When substitutional C on the Si site with added H near the SiO2/4H-SiC{0001} interface (interface 1 (SiO2 on the silicon face, (0001), of 4H-SiC), 3.2 Å into the 4H-SiC) is calculated with TASK (remark: one site in one model; the passivant doesn't stay bonded at the defect; the same calculation in HSE06 missed its lab check), the transition level above valence band of 4H-SiC (+1/0) is 1.23 eV and the transition level above valence band of 4H-SiC (0/-1) is 1.96 eV.